formula & symmetry & system & functional & result \\
\hline
CrAu2Ni & I-4m2 & -3.6% strain applied along the [110] axis & PBEsol+DMFT & theoretical band gap 0.0 eV \\
As4GeS8 & F-43m & under an applied pressure of 4.5 GPa & PBEsol+D3 & hole mass (harmonic mean over directions) 0.561 m_e; median energy of the optical transitions 3.502 eV \\